Calculated properties

When a neutral zinc-site vacancy in ZnIn$_{4}$As$_{4}$Te [I$\bar{4}$] (Zn-rich growth conditions) is calculated with DFT-r2SCAN, the formation energy E$_{f}$ is 2.8 eV.

When a neutral iron-site vacancy in Fe$_{2}$GeSi [P4/mmm] (Fe-rich growth conditions) is calculated with DFT-r2SCAN, the formation energy E$_{f}$ is 0.3 eV.

When a neutral V vacancy in BaV2O6 [Pmc21] (V-rich) is calculated with DFT-r2SCAN, the formation energy E$_{f}$ is 10.7 eV.

When a neutral nitrogen-site vacancy in wurtsalt ZnZrN$_{2}$ [P3m1] (N-rich growth conditions) is calculated with DFT-r2SCAN, the formation energy E$_{f}$ is 3.3 eV.

When a neutral Se vacancy in La3BiSe3 [P213] (Se-rich) is calculated with DFT-r2SCAN, the formation energy E$_{f}$ is 3.7 eV.

When a neutral silver-site vacancy in LiTl$_{5}$Ag$_{4}$S$_{10}$ [I$\bar{4}$] (Ag-rich growth conditions) is calculated with r2SCAN+rVV10, the formation energy E$_{f}$ is 1.1 eV.

We ran DFT-r2SCAN on a neutral N vacancy in ScZr2N2 [R-3m] (N-rich) and found that its formation energy E$_{f}$ is 4.2 eV.

When a neutral sulfur-site vacancy in Sr$_{7}$Ge$_{2}$S$_{6}$ [Fmm2] (S-rich growth conditions) is calculated with DFT-r2SCAN, the formation energy E$_{f}$ is 4.9 eV.

We ran DFT-r2SCAN on a neutral O vacancy in CdSc4Hf(AsO4)6 [Imm2] (O-rich) and found that its formation energy E$_{f}$ is 2.1 eV.

We ran r2SCAN+rVV10 on a neutral selenium-site vacancy in BaLa$_{2}$CdSe$_{5}$ [I4/mcm] (Se-rich growth conditions) and found that its formation energy E$_{f}$ is 2.1 eV.

When a neutral selenium-site vacancy in Sr$_{2}$Ca$_{4}$Zn$_{2}$As$_{2}$Se$_{5}$ [R$\bar{3}$m] (Se-rich growth conditions) is calculated with r2SCAN+rVV10, the formation energy E$_{f}$ is 5.2 eV.

When a neutral Se vacancy in spinel Y2CdSe4 [Fd-3m] (Se-rich) is calculated with r2SCAN+rVV10, the formation energy E$_{f}$ is 3.7 eV.

When a neutral yttrium-site vacancy in ThCr2Si2-type YIr$_{2}$Si$_{2}$ (Y-rich growth conditions) is calculated with DFT-r2SCAN, the formation energy E$_{f}$ is 4.3 eV.

We ran r2SCAN+U on a neutral nickel-site vacancy in Ni$_{31}$MnO$_{32}$ [Pmmm] (Ni-rich growth conditions) and found that its formation energy E$_{f}$ is 1.6 eV.

We ran DFT-r2SCAN on a neutral nickel-site vacancy in W$_{2}$NiRu [I4/mmm] (Ni-rich growth conditions) and found that its formation energy E$_{f}$ is 3.2 eV.

When a neutral nitrogen-site vacancy in Zr$_{15}$MoO$_{6}$N$_{18}$ [R3] (N-rich growth conditions) is calculated with DFT-r2SCAN, the formation energy E$_{f}$ is 2.6 eV.

We ran DFT-r2SCAN on a neutral Te vacancy in Sc4GaTe3 [P2/c] (Te-rich) and found that its formation energy E$_{f}$ is 3.9 eV.

We ran DFT-r2SCAN on a neutral O vacancy in Sr4NiFeGe2O12 [P4/mmm] (O-rich) and found that its formation energy E$_{f}$ is 0.5 eV.

When a neutral O vacancy in RbAlTi3O8 [Cm] (O-rich) is calculated with DFT-r2SCAN, the formation energy E$_{f}$ is 5.1 eV.

When a neutral Se vacancy in GaAl2Se3 [P-3c1] (Se-rich) is calculated with r2SCAN+D4, the formation energy E$_{f}$ is 3.5 eV.

We ran DFT-r2SCAN on a neutral nitrogen-site vacancy in Sr$_{15}$B$_{4}$N$_{14}$ [P4] (N-rich growth conditions) and found that its formation energy E$_{f}$ is 0.4 eV.

We ran r2SCAN+rVV10 on a neutral sulfur-site vacancy in BaPdS$_{2}$ [I4$_{1}$/amd] (S-rich growth conditions) and found that its formation energy E$_{f}$ is 3.0 eV.

When a neutral aluminum-site vacancy in TiAl$_{4}$C$_{4}$ [P$\bar{3}$m1] (Al-rich growth conditions) is calculated with DFT-r2SCAN, the formation energy E$_{f}$ is 3.1 eV.

We ran r2SCAN+rVV10 on a neutral mercury-site vacancy in HgSnBi$_{2}$ [Pmmn] (Hg-rich growth conditions) and found that its formation energy E$_{f}$ is 0.5 eV.

We ran DFT-r2SCAN on a neutral cadmium-site vacancy in CsCdAl$_{2}$P$_{3}$ [Ama2] (Cd-rich growth conditions) and found that its formation energy E$_{f}$ is 1.8 eV.

When a neutral carbon-site vacancy in Hf$_{3}$Nb$_{4}$C$_{5}$ [P$\bar{1}$] (C-rich growth conditions) is calculated with DFT-r2SCAN, the formation energy E$_{f}$ is 2.3 eV.

When a neutral antimony-site vacancy in Zr$_{6}$RuSb$_{2}$ [P$\bar{6}$2m] (Sb-rich growth conditions) is calculated with DFT-r2SCAN, the formation energy E$_{f}$ is 4.3 eV.

When a neutral oxygen-site vacancy in Ba$_{2}$LaSbO$_{6}$ [C2/m] (O-rich growth conditions) is calculated with DFT-r2SCAN, the formation energy E$_{f}$ is 4.7 eV.

We ran DFT-r2SCAN on a neutral calcium-site vacancy in Ca$_{2}$Ir$_{2}$Al [Immm] (Ca-rich growth conditions) and found that its formation energy E$_{f}$ is 3.1 eV.

We ran r2SCAN+rVV10 on a neutral selenium-site vacancy in Cd$_{2}$TeSe [P$\bar{4}$m2] (Se-rich growth conditions) and found that its formation energy E$_{f}$ is 3.0 eV.

When a neutral silicon-site vacancy in AlSiC$_{2}$ [P$\bar{3}$m1] (Si-rich growth conditions) is calculated with DFT-r2SCAN, the formation energy E$_{f}$ is 3.9 eV.

We ran DFT-r2SCAN on a neutral indium-site vacancy in InZr$_{2}$N$_{2}$ [P4/nmm] (In-rich growth conditions) and found that its formation energy E$_{f}$ is 0.3 eV.